DFT results

Task: estimate the MS1 result for CoInSb (space group F-43m, No. 216).
Answer: volume 19 Å3/atom